DFT results

Compound & System & Theory & Remark & Harmonic free energy of adsorption at 10 Pa (200 °C) [eV] & Harmonic free energy of adsorption at 10 Pa (300 °C) [eV] & Harmonic free energy of adsorption at 10 Pa (400 °C) [eV] \\
\hline
adsorbed SiH3OC(CH3)(CHC(CH3)(O)) on Mo(110) & - & r2SCAN+rVV10//rev-vdW-DF2 & the same calculation in rev-vdW-DF2 missed its lab check on binding energies; a lower, chelated state may have been missed; some starts fell apart, so it may be short-lived & -3.41 & -3.09 & -2.77 \\
MoOI adsorbed on Si-terminated t-MoSi2(112) & - & optB88-vdW//rev-vdW-DF2 & the same calculation in rev-vdW-DF2 missed its lab check on binding energies & -4.28 & -3.97 & -3.67 \\
ZnCl2* on Ru(0001) & - & r2SCAN+rVV10//rev-vdW-DF2 & the same calculation in rev-vdW-DF2 missed its lab check on binding energies; some starts fell apart, so it may be short-lived & -1.14 & -0.92 & -0.70 \\
SiBrCl3 on (131)-oriented C54 TiSi2 with a mixed Si/Ti terminating layer (crystal axes chosen so that a < b < c) & - & rev-vdW-DF2 & this method missed its lab check on binding energies & 0.30 & 0.55 & 0.79 \\
Hhfac adsorbed on Ir(211) & Hhfac: hexafluoroacetylacetone (enol) & optB88-vdW//rev-vdW-DF2 & the same calculation in rev-vdW-DF2 missed its lab check on binding energies & -0.96 & -0.66 & -0.36 \\
adsorbate cyclo[CH(CH2CH3)CH2CH2CH2CH2] on a CoSi2(110) slab with Co and Si both in the terminating layer & - & r2SCAN+rVV10//rev-vdW-DF2 & the same calculation in rev-vdW-DF2 missed its lab check on binding energies & 0.49 & 0.76 & 1.02 \\